DFT results

* ThPt₂B₂C (space group I4/mmm, no. 139): isotropic Eliashberg theory in PBEsol superconducting transition temperature from isotropic Eliashberg theory 8.6 K; vs lab value: superconducting temperature 6.5 K (LuNi2B2C type)
* ordered IrTe₁.₇₅Se₀.₂₅ (space group P3m1, no. 156): isotropic Eliashberg theory in PBEsol superconducting transition temperature from isotropic Eliashberg theory 4.5 K
* TiP-type HfAs (space group P6₃/mmc, no. 194): isotropic Eliashberg theory in PBEsol superconducting transition temperature from isotropic Eliashberg theory 0.0 K
* ZrAu2Cd (space group Fm-3m): isotropic Eliashberg theory in PBEsol superconducting transition temperature from isotropic Eliashberg theory 0.5 K
* LiRh6P4 (space group P-6m2): isotropic Eliashberg theory in PBEsol superconducting transition temperature from isotropic Eliashberg theory 0.7 K
* PdH (space group P4₂/mmc, no. 131): isotropic Eliashberg theory in PBEsol superconducting transition temperature from isotropic Eliashberg theory 0.7 K; vs lab value: PdH (phase not stated): superconducting temperature 8.8 K (H-implanted Pd, H/Pd ratio 1.0)
* Li₆SiSb (space group P4/mmm, no. 123): isotropic Eliashberg theory in PBEsol superconducting transition temperature from isotropic Eliashberg theory 0.0 K
* SrCd₂ (space group P6₃/mmc, no. 194): isotropic Eliashberg theory in PBEsol superconducting transition temperature from isotropic Eliashberg theory 0.2 K
* Sc₂TiN₃ (space group P3̄m1, no. 164): isotropic Eliashberg theory in PBEsol superconducting transition temperature from isotropic Eliashberg theory 0.2 K
* Hf₄MoPd (space group P4/mmm, no. 123): isotropic Eliashberg theory in PBEsol superconducting transition temperature from isotropic Eliashberg theory 7.1 K
* Mg₂TlGa (space group Fm3̄m, no. 225): isotropic Eliashberg theory in PBEsol superconducting transition temperature from isotropic Eliashberg theory 2.2 K
* LiTc₃Pd₂ (space group P6̄m2, no. 187): isotropic Eliashberg theory in PBEsol superconducting transition temperature from isotropic Eliashberg theory 9.4 K
* BaSr2 (space group I4/mmm): isotropic Eliashberg theory in PBEsol superconducting transition temperature from isotropic Eliashberg theory 0.0 K
* BaPdPtZn₂ (space group I4mm, no. 107): isotropic Eliashberg theory in PBEsol superconducting transition temperature from isotropic Eliashberg theory 0.0 K
* TiPd2Pt (space group I4/mmm): isotropic Eliashberg theory in PBEsol superconducting transition temperature from isotropic Eliashberg theory 0.0 K
* LiRuP (space group P4/nmm): isotropic Eliashberg theory in PBEsol superconducting transition temperature from isotropic Eliashberg theory 0.0 K
* PbThSe (space group P4/nmm): isotropic Eliashberg theory in PBEsol superconducting transition temperature from isotropic Eliashberg theory 0.0 K
* LaTh₂ (space group I4/mmm, no. 139): isotropic Eliashberg theory in PBEsol superconducting transition temperature from isotropic Eliashberg theory 7.2 K
* C15 ZrW₂: isotropic Eliashberg theory in PBEsol superconducting transition temperature from isotropic Eliashberg theory 0.0 K; vs lab value: superconducting temperature 2.16 K
* Ac₂BiPo (space group R3̄m, no. 166): isotropic Eliashberg theory in PBEsol superconducting transition temperature from isotropic Eliashberg theory 0.0 K
* Zr₂TiTaP₂ (space group Immm, no. 71): isotropic Eliashberg theory in PBEsol superconducting transition temperature from isotropic Eliashberg theory 0.0 K
* CoAlSi (space group F-43m): isotropic Eliashberg theory in PBEsol superconducting transition temperature from isotropic Eliashberg theory 3.7 K
* SrZn2 (space group P6/mmm): isotropic Eliashberg theory in PBEsol superconducting transition temperature from isotropic Eliashberg theory 0.9 K
* ReZn₆ (space group Fm3̄m, no. 225): isotropic Eliashberg theory in PBEsol superconducting transition temperature from isotropic Eliashberg theory 0.0 K
* TlSe (space group Fm3̄m, no. 225): isotropic Eliashberg theory in PBEsol superconducting transition temperature from isotropic Eliashberg theory 5.9 K
* Nb2AuC (space group P63/mmc): isotropic Eliashberg theory in PBEsol superconducting transition temperature from isotropic Eliashberg theory 0.3 K
* CdI2-type IrTe₂: isotropic Eliashberg theory in PBEsol superconducting transition temperature from isotropic Eliashberg theory 3.7 K
* CuIn (space group P6/mmm, no. 191): isotropic Eliashberg theory in r²SCAN superconducting transition temperature from isotropic Eliashberg theory 0.0 K
* ZnInGa3 (space group I4mm): isotropic Eliashberg theory in PBEsol superconducting transition temperature from isotropic Eliashberg theory 3.7 K
* Th₂PoTe (space group P4/mmm, no. 123): isotropic Eliashberg theory in PBEsol superconducting transition temperature from isotropic Eliashberg theory 0.0 K
* heazlewoodite (Ni₃S₂): isotropic Eliashberg theory in PBEsol superconducting transition temperature from isotropic Eliashberg theory 0.0 K
* IrZn₂ (space group P4/mmm, no. 123): isotropic Eliashberg theory in PBEsol superconducting transition temperature from isotropic Eliashberg theory 0.0 K; vs lab value: IrZn2 (phase not stated): superconducting temperature 0.78 K